Simulation summary

[DFT-HSE06] ordered CuGaS0.5Te1.5 in Pc, ordered P1 structure with 42% unlike-atom pairs: energy per atom referenced to the C2 atomic arrangement = 9.251 meV atom⁻¹
[DFT-r2SCAN] Cu2ZnSnS2Se2 in P1, ordered P1 structure with 50% unlike-atom pairs: energy per atom referenced to the C2 atomic arrangement = 5.222 meV atom⁻¹
[SOGGA11] SrYLuF8 in C2/c (remark: doubtful: it includes the strain energy of another functional's geometry): energy per atom referenced to the C2 atomic arrangement = -0.038 meV atom⁻¹
[vdW-DF3-opt2] Zn2SnPbAs2Sb2 in P1 (remark: doubtful: it includes the strain energy of another functional's geometry): energy per atom referenced to the C2 atomic arrangement = 10.45 meV atom⁻¹
[DFT-HSE06] SrAg2GeS2Se2 in P21212: energy per atom referenced to the C2 atomic arrangement = 0.299 meV atom⁻¹
[vdW-DF-cx] YInCl6 in C2/c: energy per atom referenced to the C2 atomic arrangement = -7.127 meV atom⁻¹
[DFT-HSE06] Y3Sc3C2 in C2/m, ordered C2/m structure with 61% unlike-atom pairs (remark: doubtful: it includes the strain energy of another functional's geometry): energy per atom referenced to the C2 atomic arrangement = -18.81 meV atom⁻¹
[vdW-DF3-opt1] ordered AgAlS0.5Te1.5 in Pc, ordered P1 structure with 42% unlike-atom pairs (remark: doubtful: it includes the strain energy of another functional's geometry): energy per atom referenced to the C2 atomic arrangement = 8.740 meV atom⁻¹
[DFT-HSE06] Cu2CdSnS2Se2 in P1, P1 order with 50% unlike pairs (remark: doubtful: it includes the strain energy of another functional's geometry): energy per atom referenced to the C2 atomic arrangement = 20.90 meV atom⁻¹
[DFT-HSE06] La2PdAuAg4 in P1, ordered P1 structure with 67% unlike-atom pairs (remark: doubtful: it includes the strain energy of another functional's geometry): energy per atom referenced to the C2 atomic arrangement = 1.454 meV atom⁻¹
[DFT-PBEsol] ordered CuGaSe0.5Te1.5 in Fmm2 (remark: doubtful: it relaxed to a cell whose proportions differ from the given one's by over 8%): energy per atom referenced to the C2 atomic arrangement = 7.169 meV atom⁻¹